DFT results

SevenNet-l3i5 (machine-learned potential) run on MgCd3Zn4O8 (P3m1), neutral Mg_Zn center (site 2 of 2), vs. pure elements, 32 atoms/cell finished: defect formation energy = -2.4 eV